DFT results

HISS predicts that an O vacancy near the interface of amorphous Al2O3 on amorphous InGaZnO4 (0.6 Å into the amorphous Al2O3 from interface 1, at a site bonded to 3 Al) (remark: one site in one model; one charge is only metastable; not converged with the cell's size; a lower structure may be missing; the same calculation in HSE06 missed its lab check) has a transition level above valence band of amorphous InGaZnO4 (+2/0) of 5.06 eV.

DFT-r2SCAN predicts that interstitial O near the interface of amorphous SiO2 on amorphous InGaZnO4 (1.1 Å into the amorphous InGaZnO4 from interface 2, bonded to 3 In at charge +2, bonded to 1 Ga + 2 Zn at charge -2) (remark: one site in one model; a metastable level in HSE06; the glass itself may hold the carrier; not converged with the cell's size; the same calculation in HSE06 missed its lab check) has a transition level above valence band of amorphous InGaZnO4 (-1/-2) of 0.90 eV.